AlB12C2 (Cm, monoclinic), at 600 K by r²SCAN → phonon frequency at which cumulative κ_lat reaches 50% of the total 149 cm^-1, phonon frequency at which cumulative κ_lat reaches 90% of the total 433 cm^-1
ZnAl2O4 spinel (Fd-3m), at 300 K by r²SCAN → phonon frequency at which cumulative κ_lat reaches 50% of the total 101 cm^-1, phonon frequency at which cumulative κ_lat reaches 90% of the total 303 cm^-1
double perovskite OsScCa2O6, at 600 K by r²SCAN → phonon frequency at which cumulative κ_lat reaches 50% of the total 77 cm^-1, phonon frequency at which cumulative κ_lat reaches 90% of the total 175 cm^-1
Ag2Cr2RhS6 (C2/m), at 300 K by r²SCAN → phonon frequency at which cumulative κ_lat reaches 50% of the total 65 cm^-1, phonon frequency at which cumulative κ_lat reaches 90% of the total 146 cm^-1